First-principles data

We ran r2SCAN+rVV10 on Pb₂LiNa (R3̄m) and found that its magnetic moment is 0.0 μ_B/atom. We ran PBEsol with the coupling to phonons on Al₆TiSc (Fm3̄m) and found that its γ is 8.40 mJ/(mol K²). When BiGaBa₂ (Amm2) is calculated with r2SCAN meta-GGA, the computed band-gap energy is 0.0 eV. When Li4AlH3O2 (R-3m) is calculated with r2SCAN+D4, the V/N is 8 Å^3/atom. When Re₂VTa (Fm3̄m) is calculated with r2SCAN meta-GGA, the ρ(300 K) for 8 nm × 8 nm wire from r2SCAN is 36.1 uOhm cm. We ran r2SCAN+D4 on NbSBr (R3m) and found that its crystallographic density Dx is 5.40 g/cc. We ran r2SCAN meta-GGA on the (100) surface of Nb6GeSb (Pm-3) and found that its surface energy σ is 2.1 J/m^2. We ran rev-vdW-DF2 on H₃F₄NO₂ (P1) and found that its V/N is 13 Å^3/atom. In the lab, CdIn2Te4 (I-4) shows an electron mass of 0.15 m_e (approximate, thermoelectric power). When defect chalcopyrite cadmium indium telluride (I4̄) is calculated with r2SCAN+rVV10, the average electron effective mass is 0.14 mₑ. We ran r2SCAN meta-GGA on CdRbSb (P2₁3) (temperature: 300) and found that its largest eigenvalue of κ_lat (r2SCAN, phonon BTE, T = 300 K) is 0.68 W/mK, its lattice contribution to the thermal conductivity along the least conducting axis at 300 K, calculated by solving the BTE with the r²SCAN functional is 0.68 W/mK, its κph anisotropy ratio (max/min, 300 K, r2SCAN-BTE) is 1.00, its lattice contribution to the thermal conductivity at 300 K (directional average, single isotope per element, r2SCAN + BTE) is 0.68 W/mK, its average phonon linewidth-to-frequency ratio at 300 K from the Boltzmann transport equation with r2SCAN is 3.4 % and its off-diagonal fraction κOD/κL at 300 K (BTE, r2SCAN) is 12 %. When zirconium nitride iodide (P2₁/c) is calculated with r2SCAN+rVV10, the V/N is 24 Å^3/atom. When TaHgS₂ (Pmc2₁) (wavelength: 1425, thickness: 10) is calculated with r2SCAN meta-GGA, the smallest principal value of ħω_p is 0.93 eV, the principal plasma energy ratio ħω_p,mid/ħω_p,max is 0.54, the optical transmission window width above the lowest-energy plasmon is 0.00 eV, the reflectance R at λ = 1425 nm is 58 %, the −ε1/ε2 at 1425 nm is 0.96 and the CIELAB L* is 56. When Ga₄Zn₄Ca₇ (Immm) is calculated with r2SCAN+rVV10, the crystallographic density Dx is 3.69 g/cc, the energy relative to competing phases is 21 meV/atom, the E_coh per atom is 2.69 eV/atom and the electronic DOS g(EF) is 0.59 per eV per atom. We ran DFT (PBEsol) on Li2Cu3Al (R-3m) and found that its ω_log is 19.8 meV and its product λ⟨ω²⟩ of EPC constant and mean square phonon frequency is 189 meV². When InLi₃K₂O₄ (P1̄) is calculated with r2SCAN meta-GGA, the V/N is 13 Å^3/atom. When Al₆ScLi (Fm3̄m) is calculated with r2SCAN meta-GGA, the ΔHf is -0.3 eV/atom.